Calculated properties

Q: What does HSE06 hybrid DFT give for Ni₄Pd₃Mn (I4/mmm)?
A: The mean density of states in a window of roughly ±0.2 eV centred on EF is 0.319 states/eV per atom, the degree of spin polarisation around EF is -18.34 % and the max. atomic spin moment ms is 4.314 μB.

Q: What does r2SCAN meta-GGA give for WCu4 (I4/m) (on the lattice of WNi4)?
A: The mean density of states in a window of roughly ±0.2 eV centred on EF is 0.817 states/eV per atom, the elastic modulus C11 is 334.7 GPa, the elastic modulus C12 is 224.6 GPa, the elastic modulus C13 is 312.0 GPa, the elastic modulus C33 is 295.8 GPa and the elastic modulus C44 is 104.7 GPa.